DFT results

Compound & Symmetry & Case & Method & Remark & Result & measured \\
\hline
ScNiGa2 intermetallic & #63 & (001) facet, film thickness 12.8 Å & BEEF-vdW & - & density of states within about 0.2 eV of the Fermi level 0.588 states/eV per atom & - \\
Ta4Pt intermetallic & #87 & (100) facet, film thickness 10.6 Å & DFT-r2SCAN & - & surface energy 2.62 J/m² & - \\
hafnium zirconium niobium nitride (HfZr3NbN5) & #107 & (110) facet, film thickness 6.8 Å & PET-OMAD-S (machine-learned potential) & doubtful: the cells may differ in a second way, such as a distortion that only some of them made, so their differences needn't come from the stated change & surface energy 1.32 J/m² & - \\
magnesium aluminum oxide (MgAl4O7) & #15 & Ga dopant on an Al site (Ga_Al) (site 2 of 2), 1 of 16 replaced & HSE12 & - & computed widest gap near the Fermi level 6.542 eV; computed gap between filled and empty levels 6.542 eV & - \\
NbW4Mo intermetallic & #35 & (100) facet, film thickness 9.5 Å & DFT-HSE06 & - & density of states within about 0.2 eV of the Fermi level 0.572 states/eV per atom & - \\
ordered In0.5Al0.5Cl3 & - & S dopant on a Cl site (S_Cl) in a sheet, 1 of 24 replaced & HISS & - & computed widest gap near the Fermi level 3.243 eV; computed gap between filled and empty levels 3.243 eV; net spin moment of the cell 1 μB; largest spin moment on one atom 0.684 μB & - \\
mercury zinc telluride (Hg3Zn4Te7) & #8 & Al dopant on a Zn site (Al_Zn) (site 1 of 4), 1 of 12 replaced & DFT-r2SCAN & doubtful & substitution energy 0.88 eV & - \\
orthorhombic LaTiO3 & Pnma & Sn substituting for Ti, 1 in 8 & DFT-r2SCAN & - & lattice constant a 5.651 Å; lattice constant b 7.922 Å; lattice constant c 5.587 Å; mean distance from the doped site to its 6 nearest neighbours 2.043 Å; change in volume per atom 1.824 % & - \\
calcium platinum zinc silicide (CaPt2ZnSi) & #129 & neutral Zn vacancy (V_Zn), 30-atom supercell, referenced to the pure elements & DFT-r2SCAN & - & formation energy 1.40 eV & - \\
ZrRh intermetallic & #63 & - & BLYP & - & density of states within about 0.4 eV of the Fermi level 0.640 states/eV per atom & - \\
WPt2Ni2 & C2/m & neutral W vacancy, 30-atom cell & r2SCAN+rVV10 & - & density of states within about 0.4 eV of the Fermi level 1.052 states/eV per atom & - \\
MgMoO6Te & - & vanadium dopant on a Mo site in a sheet, 1 of 4 replaced & DFT-PBEsol & - & computed widest gap near the Fermi level 2.808 eV; computed gap between filled and empty levels 0.000 eV & - \\
MgZrAg intermetallic & #129 & (110) facet, film thickness 11.6 Å & DFT-HSE06 & - & work function 3.94 eV & - \\
MnGa3 intermetallic & #136 & - & DFT-HSE06 & - & largest spin moment on one atom 1.477 μB & - \\
Ca2Au3InGa4 & P-4m2 & - & HISS & - & density of states within about 0.4 eV of the Fermi level 0.324 states/eV per atom & - \\
WRuCo2 & P4/mmm & neutral W-on-Ru antisite, 32-atom cell & HSEsol & - & density of states within about 0.4 eV of the Fermi level 0.378 states/eV per atom & - \\
WPd3Cu2 intermetallic & #123 & (110) facet, film thickness 3.9 Å & DFT-PBEsol & - & computed band gap 0.00 eV & - \\
magnesium lanthanum nickel phosphide (MgLaNi2P2) & #164 & (11-20) facet, film thickness 4.0 Å & PBEsol+DMFT & - & largest lasting moment of a d shell in the paramagnet 0.050 μB; largest instantaneous moment of a d shell 0.947 μB; mass enhancement of the quasiparticles 1.165 & - \\
Ti4Al3 & P63/m & (0001) surface, 6.7 Å film & DFT-HSE06 & - & computed band gap 0.00 eV & - \\
Sr4Cu15AgAs8 & Cm & - & HSE12s & - & density of states within about 0.4 eV of the Fermi level 0.142 states/eV per atom & - \\
Ca4MgAg intermetallic & #123 & neutral antisite Mg on the Ca sublattice (Mg_Ca) (4-fold site), 24-atom supercell, referenced to the pure elements & DFT-HSE06 & doubtful: it includes the strain energy of another functional's geometry & formation energy 0.11 eV & - \\
iron cobalt germanide (FeCo3Ge) & #63 & (001) facet, film thickness 7.9 Å & MS-B86bl & - & magnetic moment 1.52 μB per atom & - \\
yttrium molybdenum nitride (YMoN3) & #15 & (001) facet, film thickness 5.8 Å & DFT-PBEsol & - & electron affinity 3.86 eV & - \\
sanguite (Cl3CuK) & #14 & (001) facet, film thickness 8.6 Å & DFT-r2SCAN & not the ground state; doubtful & electron affinity 5.83 eV & - \\
MoRu2Ni intermetallic & #123 & Co dopant on a Ru site (Co_Ru), 1 of 16 replaced & r2SCAN+rVV10 & - & density of states within about 0.4 eV of the Fermi level 0.714 states/eV per atom; spin polarisation near the Fermi level 3.46 %; net spin moment of the cell 2.116 μB; largest spin moment on one atom 1.699 μB & - \\
ScPt4Al3 intermetallic & #166 & (11-20) facet, film thickness 10.7 Å & r2SCAN+rVV10+SOC & doubtful: it includes the strain energy of another functional's geometry & surface energy 1.86 J/m² & - \\
ordered Mg0.25Cd0.75Se0.5Te0.5 & #156 & neutral Te vacancy (V_Te) (site 3 of 4), 48-atom supercell, referenced to the pure elements & r2SCAN+D3(BJ)-ATM & - & formation energy 3.82 eV & - \\
ruthenium cobalt nickel silicide (RuCoNi6Si8) & #6 & Al dopant on a Si site (Al_Si) (site 7 of 8), 1 of 16 replaced & DFT-r2SCAN & - & density of states within about 0.4 eV of the Fermi level 0.262 states/eV per atom & - \\
barium lanthanum iron sulfide (BaLa2FeS5) & #140 & neutral Ba vacancy (V_Ba), 36-atom supercell, referenced to the pure elements & MACE-MPA-0 (machine-learned potential) & - & formation energy 4.77 eV & - \\
palladium selenide (Pd4Se) & #43 & - & DFT-r2SCAN & - & density 10.49 g/cm³; mean distance to the nearest neighbour 2.459 Å; lattice constant a 9.953 Å; lattice constant b 11.83 Å; lattice constant c 5.426 Å; mean distance from Se to its 12 nearest neighbours 2.903 Å & Pd4Se (P-421c): density 10.74 g/cm³ (pycnometry) \\
CaY2Ag6 intermetallic & #191 & (10-10) facet, film thickness 21.0 Å & DFT (LDA) & - & density of states within about 0.2 eV of the Fermi level 0.678 states/eV per atom & - \\
GePd5RuSi2 & #38 & neutral antisite Ge on the Pd sublattice (Ge_Pd) (site 3 of 3), 36-atom host supercell & DFT-r2SCAN & - & density of states within about 0.4 eV of the Fermi level 0.338 states/eV per atom & - \\